DFT results

monoclinic InGa2Al3As4Sb2 (Cm) / r²SCAN / shortest distance from Sb to its first shell of neighbours 2.587 Å / longest distance from Sb to its first shell of neighbours 2.773 Å
monoclinic ordered Ga0.5Al0.5As0.75Sb0.25 (C2) / HSE06 / shortest distance from Sb to its first shell of neighbours 2.615 Å / longest distance from Sb to its first shell of neighbours 2.628 Å
monoclinic ordered In0.25Al0.75P0.5Sb0.5 (Cm) / HSE06 / shortest distance from Sb to its first shell of neighbours 2.606 Å / longest distance from Sb to its first shell of neighbours 2.754 Å